{"formula": "In₆Mg₆Ba", "sg": "No. 71", "xc": "r2SCAN", "remark": "metallic, and in good metals electrons carry most of the heat", "Pugh's ductility index (B/G)": 1.57, "longitudinal acoustic velocity [km s⁻¹]": 3.93, "transverse speed of sound [km s⁻¹]": 2.31, "average elastic wave velocity vm [km s⁻¹]": 2.56, "TD [K]": 260, "minimum phonon thermal conductivity [W/m-K]": 0.55}
{"formula": "KCdCo2Cl8", "sg": "P-1", "xc": "HSE06", "calculated minimum direct energy gap [eV]": 0.42}
{"formula": "Al₇Ni₂Ca₃", "sg": "No. 166", "xc": "r2SCAN", "hyperbolic bandwidth [eV]": 0.00, "average interband dielectric loss factor ε″ over the 800–2500 nm band": 37}
{"formula": "Al₅Mn₃", "sg": "No. 65", "xc": "r2SCAN", "average Bader charge of Mn [e]": -0.53, "average Bader charge of Al [e]": 0.32}